DFT results

We ran DFT (LDA) on a Ge-on-P substitution (GeP) (site 3 of 3) in monoclinic TaNb3AsP3 in Cm (1 in 9) and found that its DOS near EF (about ±0.4 eV) is 0.316 states/eV per atom.

When the (11-20) surface plane of rhombohedral Hg2Zn3S4Se in R3m (7.9 Å film) is calculated with DFT (r2SCAN), the average nearest-neighbour interatomic distance is 2.357 Å, the vertical distance between the film's topmost and bottommost nuclei is 6.813 Å and the shortest nearest-neighbor distance is 2.253 Å.

When Se substituting for Br in CdSbS2Br in C2/m (25% Se) is calculated with rVV10, the net spin magnetization integrated over the cell is 0.999 μB and the highest spin magnetic moment among all atomic sites is 0.433 μB.

When a neutral H interstitial (H(i)) in tetragonal CrSi2 in I4/mmm (27-atom cell, Cr-rich) is calculated with DFT (r2SCAN) (remark: doubtful: it includes the strain energy of another functional's geometry), the formation energy E_f is 1.4 eV.